Computed values

Within transition-state theory on r2SCAN+rVV10, the reaction Ru(dmbd)(CO)3 → Ru(dmbd)(CO)2* + CO (Ru(dmbd)(CO)3 = tricarbonyl(2,3-dimethylbutadiene)ruthenium) on β-Si3N4(0001) (surface groups per nm²: 6.0 Si-H, 6.0 NH) (1.50 nm² cell, gas at 10 Pa) (remark: this method missed its lab check on sticking probabilities) is found to have a log10 of the net rate per site in s⁻¹ at 150 °C, ignoring competing reactions of -21.1, a log10 of the net rate per site in s⁻¹ at 250 °C, ignoring competing reactions of -17.1, a log10 of the net rate per site in s⁻¹ at 350 °C, ignoring competing reactions of -14.3 and a log10 of the net rate per site in s⁻¹ at 450 °C, ignoring competing reactions of -12.3.
Within transition-state theory on r2SCAN+rVV10, the reaction O-[C3H9Si]* + GaMe3 → O-GaMe2* + [C3H9Si]Me (GaMe3 = trimethylgallium) at a full inhibitor layer of (dimethylamino)trimethylsilane (bound by SiMe3(NMe2) + H* → SiC3H9* + C2H7N; 2.5 per nm²) on non-crystalline HfO2 with 6.7 surface OH groups per square nanometer (1.19 nm² cell, gas at 10 Pa) (remark: not checked against measurements; one patch of a glass that a learned potential made; with estimated vibrations) is found to have a log10 of the net rate per site in s⁻¹ at 150 °C, ignoring competing reactions of -23.9, a log10 of the net rate per site in s⁻¹ at 250 °C, ignoring competing reactions of -19.9 and a log10 of the net rate per site in s⁻¹ at 350 °C, ignoring competing reactions of -17.3.
The reaction N-H* + Ru(tmm)(CO)3 → N-Ru(CO)3(tmm·H)* (Ru(tmm)(CO)3 = tricarbonyl(trimethylenemethane)ruthenium) on NH2-covered SiO2(101) in the α-cristobalite phase with an areal density of 4.9 NH2/nm² (1.63 nm² cell, gas at 10 Pa) was studied in transition-state theory on optB88-vdW//r2SCAN+rVV10 (remark: r2SCAN+rVV10 missed its lab check on sticking probabilities; a lower path may exist; the product can fall back, so it assumes a further step that takes 1 s; the slab has a lower form; the surface is metastable, as it has a lower form; with estimated vibrations), where its log10 of the net rate per site in s⁻¹ at 150 °C, ignoring competing reactions equals -9.2, its log10 of the net rate per site in s⁻¹ at 250 °C, ignoring competing reactions equals -10.1, its log10 of the net rate per site in s⁻¹ at 350 °C, ignoring competing reactions equals -10.6 and its log10 of the net rate per site in s⁻¹ at 450 °C, ignoring competing reactions equals -11.1.
Within transition-state theory on optB88-vdW//r2SCAN+rVV10, the reaction NiCp2 → NiC10H10* (in which the surface's Si-Si bond parts; NiCp2 = bis(cyclopentadienyl)nickel) on H-terminated Si(100)-(2×1), one H per surface dimer atom (1.18 nm² cell, gas at 10 Pa) (remark: r2SCAN+rVV10 missed its lab check on sticking probabilities; a spin crossing wasn't calculated; its electronic state is in doubt; with estimated vibrations) is found to have a log10 of the net rate per site in s⁻¹ at 150 °C, ignoring competing reactions of -12.1, a log10 of the net rate per site in s⁻¹ at 250 °C, ignoring competing reactions of -9.8, a log10 of the net rate per site in s⁻¹ at 350 °C, ignoring competing reactions of -8.3 and a log10 of the net rate per site in s⁻¹ at 450 °C, ignoring competing reactions of -7.2.
The reaction [C5H13O2Si]* + Ru(tmm)(CO)3 → [C5H13O2Si]Ru(tmm)(CO)2* + CO (Ru(tmm)(CO)3 = tricarbonyl(trimethylenemethane)ruthenium) at a full inhibitor layer of trimethoxy(propyl)silane (bound by Si(nPr)(OMe)3 → SiC5H13O2* + CH2O* + ½ H2; 2.0 per nm²) on bare Mo(110) slab (1.54 nm² cell, gas at 10 Pa) was studied in transition-state theory on r2SCAN+rVV10 (remark: not checked against measurements; from a constrained structure, not a true saddle; the final products' energy is unknown; with estimated vibrations), where its log10 of the net rate per site in s⁻¹ at 150 °C, ignoring competing reactions equals -18.8, its log10 of the net rate per site in s⁻¹ at 250 °C, ignoring competing reactions equals -15.8 and its log10 of the net rate per site in s⁻¹ at 350 °C, ignoring competing reactions equals -13.7.
The reaction [C6H5O3P]H* + Ru(EtCp)2 → [C6H5O3P]Ru(EtCp)* + EtCpH (Ru(EtCp)2 = bis(ethylcyclopentadienyl)ruthenium) at a full inhibitor layer of phenylphosphonic acid (bound by PhPO3H2 → PC6H6O3* + ½ H2; 1.9 per nm²) on bare Ru(0001) slab (1.57 nm² cell, gas at 10 Pa) was studied in transition-state theory on optB88-vdW//r2SCAN+rVV10 (remark: not checked against measurements; from a constrained structure, not a true saddle; the product can fall back, so it assumes a further step that takes 1 s; with estimated vibrations), where its log10 of the net rate per site in s⁻¹ at 150 °C, ignoring competing reactions equals -3.3, its log10 of the net rate per site in s⁻¹ at 250 °C, ignoring competing reactions equals -5.3 and its log10 of the net rate per site in s⁻¹ at 350 °C, ignoring competing reactions equals -5.2.
Within transition-state theory on r2SCAN+rVV10, the reaction Ru(tmm)(CO)3 → C7H5O3Ru* + H* (by C-H scission; Ru(tmm)(CO)3 = tricarbonyl(trimethylenemethane)ruthenium) at a full inhibitor layer of ethanol (bound by EtOH → C2H5O* + ½ H2; 5.4 per nm²), less one molecule per cell, on bare Co(0001) slab (1.47 nm² cell, gas at 10 Pa) (remark: not checked against measurements; assumes that the H is carried off; from a constrained structure, not a true saddle; the inhibitors move aside, over an unknown barrier; the reference layer relaxed to a lower form; the top may be a constrained point on the way into the layer; with estimated vibrations) is found to have a log10 of the net rate per site in s⁻¹ at 150 °C, ignoring competing reactions of -6.1, a log10 of the net rate per site in s⁻¹ at 250 °C, ignoring competing reactions of -5.1 and a log10 of the net rate per site in s⁻¹ at 350 °C, ignoring competing reactions of -4.4.
The reaction Ru(tmm)(CO)3 → Ru(tmm)(CO)2* + CO (Ru(tmm)(CO)3 = tricarbonyl(trimethylenemethane)ruthenium) at a full inhibitor layer of 3-hexyne (bound by hexyne + H* → C6H11*; 2.7 per nm²) on amorphous MoO3 with 4.1 OH per nm² (a model of molybdenum's native oxide) (1.46 nm² cell, gas at 10 Pa) was studied in transition-state theory on HSE06-D3(BJ)//r2SCAN+rVV10 (remark: not checked against measurements; an unconfirmed saddle; one patch of a glass that a learned potential made; with estimated vibrations), where its log10 of the net rate per site in s⁻¹ at 350 °C, ignoring competing reactions equals -12.8.
The reaction Ru(EtCp)2 → C14H17Ru* + H* (by C-H scission, on the surface's metal atoms; Ru(EtCp)2 = bis(ethylcyclopentadienyl)ruthenium) at a full inhibitor layer of phenylphosphonic acid (bound by PhPO3H2 → PC6H6O3* + ½ H2; 4.5 per nm²) on bare TiN(100) (1.78 nm² cell, gas at 10 Pa) was studied in transition-state theory on optB88-vdW//r2SCAN+rVV10 (remark: not checked against measurements; from a constrained structure, not a true saddle; its electronic state is in doubt; the final products' energy is unknown; with estimated vibrations), where its log10 of the net rate per site in s⁻¹ at 150 °C, ignoring competing reactions equals -33.0, its log10 of the net rate per site in s⁻¹ at 250 °C, ignoring competing reactions equals -26.9 and its log10 of the net rate per site in s⁻¹ at 350 °C, ignoring competing reactions equals -22.7.
The reaction [C4H9S]* + HfI4 → I* + [C4H9S]HfI3 at a full inhibitor layer of butanethiol (bound by BuSH → C4H9S* + ½ H2; 6.1 per nm²) on bare W(110) (1.48 nm² cell, gas at 10 Pa) was studied in transition-state theory on rev-vdW-DF2//r2SCAN+rVV10 (remark: not checked against measurements; an inhibitor lifts off the surface, over an unknown barrier; from a constrained structure, not a true saddle; the final products' energy is unknown; with estimated vibrations), where its log10 of the net rate per site in s⁻¹ at 150 °C, ignoring competing reactions equals -46.6, its log10 of the net rate per site in s⁻¹ at 250 °C, ignoring competing reactions equals -38.1 and its log10 of the net rate per site in s⁻¹ at 350 °C, ignoring competing reactions equals -32.3.
The reaction [C8H17O3P]H* + Hf(NMe2)4 → [C8H17O3P]Hf(NMe2)3* + HNMe2 (Hf(NMe2)4 = tetrakis(dimethylamido)hafnium) at a full inhibitor layer of octylphosphonic acid (bound by OctPO3H2 → PC8H18O3* + ½ H2; 5.4 per nm²), less one molecule per cell, on bare Cu(111) (1.48 nm² cell, gas at 10 Pa) was studied in transition-state theory on optB88-vdW//r2SCAN+rVV10 (remark: not checked against measurements; from a constrained structure, not a true saddle; the final products' energy is unknown; the reference layer relaxed to a lower form; with estimated vibrations), where its log10 of the net rate per site in s⁻¹ at 150 °C, ignoring competing reactions equals -51.1, its log10 of the net rate per site in s⁻¹ at 250 °C, ignoring competing reactions equals -42.4 and its log10 of the net rate per site in s⁻¹ at 350 °C, ignoring competing reactions equals -36.4.
Within transition-state theory on r2SCAN+rVV10, the reaction [C7H5O2]* + MoCl5 → Cl* + [C7H5O2]MoCl4* at a full inhibitor layer of benzoic acid (bound by PhCOOH + OH* → C7H5O2* + H2O; 4.5 per nm²), less one molecule per cell, on non-crystalline Al2O3 with 7.2 surface OH groups per square nanometer (1.11 nm² cell, gas at 10 Pa) (remark: not checked against measurements; a chelated product may be lower; a product has no bond to the surface, and might desorb; from a constrained structure, not a true saddle; one patch of a glass that a learned potential made; other bonds change too; the product can fall back, so it assumes a further step that takes 1 s; the slab has a lower form; with estimated vibrations) is found to have a log10 of the net rate per site in s⁻¹ at 250 °C, ignoring competing reactions of -17.1, a log10 of the net rate per site in s⁻¹ at 400 °C, ignoring competing reactions of -16.4 and a log10 of the net rate per site in s⁻¹ at 550 °C, ignoring competing reactions of -15.9.